Crystal  Symmetry  Case  Functional  Calculated bandgap [eV]
Fr2RhF5  P4/mmm  -2% (001) biaxial strain  HSE06  2.41